PBEsol predicts that rhombohedral PdCo3 [#166] (-3% biaxial strain parallel to (0001)) has a strain normal to the (0001) plane of 1.935 %. PBEsol gives CaCu5-type lanthanum pentanickel [#191] (+0.8% biaxial strain parallel to (0001)) a strain normal to the (0001) plane of -0.591 %. PBE predicts that trigonal ordered Mg0.5Cd0.5S0.5Te0.5 [#156] (+3% biaxial strain parallel to (0001)) has a strain normal to the (0001) plane of -2.425 %. PBEsol predicts that rhombohedral V2CSi [#166] (+2.25% biaxial strain parallel to (0001)) has a strain normal to the (0001) plane of -1.825 %. r2SCAN gives LiLa2FeO6 [R-3] (-1.2% biaxial strain in the (0001) plane) a strain normal to the (0001) plane of 0.793 %. PBEsol predicts that hexagonal TlNaO [#186] (+1% biaxial strain parallel to (0001)) has a strain normal to the (0001) plane of -0.263 %. PBEsol predicts that rhombohedral Y2La4O9 [#146] (+0.5% biaxial strain parallel to (0001)) has a strain normal to the (0001) plane of -0.612 %. PBEsol predicts that rhombohedral V3TiO6 [#146] (-0.5% biaxial strain parallel to (0001)) has a strain normal to the (0001) plane of 0.547 %.